r2SCAN gives a vacancy on an O site in a stack of (010)-oriented monoclinic HfO<sub>2</sub> between Mo(110) electrodes, enriched by 5.6 O atoms per square nanometre (mixed Hf/Mo site (2 Hf, 1 Mo), 1.9 Å from the electrode's outermost plane at interface 1, 9.4×10¹³ cm⁻²) (remark: one site in one model; not checked against measurements) a ΔE<sub>f</sub> at the gate-electrode Fermi level, O<sub>2</sub> molecules as reference of 4.98 eV, an E<sub>scav</sub>(O), this site → interstitial in the electrode interior (negative = exothermic) of 4.13 eV and a ΔE<sub>seg</sub> of O from this site to the nearer interface (negative = favourable) of 1.08 eV. LAK gives interstitial O in a stack of monoclinic HfO2(001) between TaC(001) electrodes (3.9 Å inside the electrode from interface 2, 7.5×10¹³ per cm²) (remark: one site in one model; not checked against measurements) a ΔE<sub>f</sub> at the gate-electrode Fermi level, O<sub>2</sub> molecules as reference of 1.68 eV.